Simulation summary

At the r2SCAN+U+rVV10 level, NiReSbO7 in P-3 shows a magnetic moment per atom of 0.00 μ_B/atom. According to r2SCAN, AcAsS in #11 has a bulk modulus B of 67 GPa.